Computed values

formula  system  theory  result
[Hf(C<sub>5</sub>H<sub>7</sub>O<sub>2</sub>)(OH)(H<sub>2</sub>O)<sub>4</sub>]²⁺ in aqueous solution  pentagonal bipyramidal, singlet, ligand bound by 2 carbonyl O; ligand, in any protonation state: acetylacetonate  ωB97M-V/SMD//B3LYP-D4 with no outer waters  partial charge on Hf from IAO population analysis 1.76 e; intrinsic atomic orbital charge on the acetylacetonate ligand -0.28 e; mean IAO partial charge on the H₂O ligands 0.22 e; IAO charge on the hydroxide ligand -0.34 e; intrinsic atomic orbital (IAO) charge of the most positive hydrogen 0.451 e
[HfF<sub>2</sub>(OH)<sub>2</sub>(H<sub>2</sub>O)<sub>2</sub>] in water  singlet state, distorted octahedral geometry  ωB97M-V/SMD//B3LYP-D4 with no outer waters  partial charge on Hf from IAO population analysis 1.79 e; average F ligand charge (IAO) -0.61 e; mean IAO partial charge on the H₂O ligands 0.18 e; IAO charge per coordinated OH group (avg.) -0.46 e; intrinsic atomic orbital (IAO) charge of the most positive hydrogen 0.440 e
[Hf(C<sub>6</sub>H<sub>6</sub>O<sub>7</sub>)(H<sub>2</sub>O)<sub>5</sub>]²⁺ in aqueous solution  dodecahedral, singlet, ligand bound by 1 alcohol OH and 2 carboxyl O, protonated at carboxyl O and coordinated alcohol O; ligand, in any protonation state: citrate  ωB97M-V/SMD//B3LYP-D4 with no outer waters  partial charge on Hf from IAO population analysis 1.80 e; intrinsic atomic orbital charge on the citrate ligand -0.96 e; mean IAO partial charge on the H₂O ligands 0.23 e; intrinsic atomic orbital (IAO) charge of the most positive hydrogen 0.455 e